Calculated properties

With diffusion Monte Carlo on cohesion (with LDA's fixed nodes, against r²SCAN), we obtain for ordered AlSb0.125As0.875 in F-43m, no. 216 a ΔE_coh (DMC − DFT) of -0.02 eV atom⁻¹.

Calculations on MgSiAsP in I2_12_12_1, no. 24 with diffusion Monte Carlo on cohesion (with LDA's fixed nodes, against r²SCAN+rVV10) yield a ΔE_coh (DMC − DFT) of -0.16 eV atom⁻¹.

With diffusion Monte Carlo on cohesion (with LDA's fixed nodes, against r²SCAN+rVV10), we obtain for KAlTe2 in I4/mcm, no. 140 a ΔE_coh (DMC − DFT) of -0.06 eV atom⁻¹.

Calculations on anti-K2NiF4-type Ca4P2O with diffusion Monte Carlo on cohesion (with LDA's fixed nodes, against r²SCAN) yield a ΔE_coh (DMC − DFT) of -0.18 eV atom⁻¹.